Al4Ga2CuY in P4/mmm
functional: DFT-r2SCAN
intrinsic resistivity at 300 K: 34.4 micro-ohm cm

CuIr2Ru in P4/mmm
functional: DFT-PBEsol
intrinsic resistivity at 300 K: 9.6 micro-ohm cm